compound & space group & system & functional & remark & result \\
\hline
Ca3Nb2TiO9 & P-3m1 & - & r²SCAN & - & ρ 4.468 g/cm^3; average nearest-neighbor distance 2.118 Å; length of lattice vector a 5.580 Å; c 6.863 Å; average distance from the Ca site to its 12 nearest neighbors 2.795 Å \\
Mg3Hg2S5 & I-4m2 & - & GGA-PBEsol & - & bulk modulus 59 GPa \\
cubic Co$_7$W & Fm$\bar{3}$m & -1% biaxial strain in the (001) plane & r²SCAN & - & total magnetic moment per atom 1.1 Bohr magnetons per atom \\
hexagonal MnPPd & P$\bar{6}$2m & spins up-up-down & AM05 & - & calculated E$_g$ 0.0 eV \\
monoclinic Cd$_2$Hg$_3$S$_2$Se$_3$ & Cm & -2.4% biaxial strain in the (100) plane & N12 & - & ΔE vs. the undeformed cell 7.785 meV/atom; mean in-plane stress σ$_∥$ (positive = tensile) -1.769 GPa \\
CS2 & Pbcn & at 2 GPa & rVV10 & - & volume 22 Å3/atom \\
Mg2Hg2S3Te & Pmmm & - & HSE & doubtful: it includes the strain energy of another functional's geometry & formation energy from the elements -0.6 eV per atom \\
α-AgGaO$_2$ & R$\bar{3}$m & +1.6% uniaxial strain along [0001] & TASK & doubtful & directional harmonic mean hole mass ⟨1/m$_h$*⟩⁻¹ 0.749 m0 \\
hexagonal CW & P$\bar{6}$m2 & -0.75% biaxial strain in the (11-20) plane & DFT-LDA & - & N(E) within ~0.2 eV of E$_F$ 0.150 states/eV per atom; Fermi-surface average of v$_F$ 5.568 10⁵ m/s; ΔE vs. the undeformed cell 3.285 meV/atom; mean in-plane stress σ$_∥$ (positive = tensile) -7.056 GPa \\
L12 Pd$_3$Ti & - & - & r²SCAN+SOC & doubtful: the average over energy may be far from the value at the Fermi level itself, and can even change the other way & N(E) within ~0.4 eV of E$_F$ 0.779 states/eV per atom \\
cubic Ag$_2$AlTi & Fm$\bar{3}$m & - & r²SCAN & - & volume 16 Å3/atom \\
tetragonal In$_2$Ni$_3$PdZr$_2$ & P$\bar{4}$m2 & - & vdW-DF3-opt1 & - & N(E) within ~0.2 eV of E$_F$ 0.746 states/eV per atom \\
triclinic CGeSi$_6$Sn$_4$ & P1 & -1.5% biaxial strain in the (010) plane & PET-MAD-S 1.6 (machine-learned potential) & - & ΔE vs. the undeformed cell 5.061 meV/atom; mean in-plane stress σ$_∥$ (positive = tensile) -2.409 GPa \\
NbCrW4CN5 & Pm & - & HSE & - & formation energy from the elements -0.4 eV per atom \\
orthorhombic AlIrMnNi & Pmmm & - & GGA-PBEsol & - & formation energy from the elements -0.4 eV per atom \\
tetragonal Cd$_5$FeY & P4/mmm & on the lattice of YFeIn5 & HSE & - & calculated E$_g$ 0.0 eV \\